amorphous indium gallium zinc oxide with an atomic ratio of In:Ga:Zn = 2:2:1, O atom (bonded to 2 In and 1 Ga at 1.86 to 2.15 Å), defect-free quenched configuration #1
functional: r2SCAN
remark: such values missed their lab check; a learned potential made the glass
C_Q (e²qQ/h) of ¹⁷O: 2.76 MHz
EFG tensor asymmetry: 0.67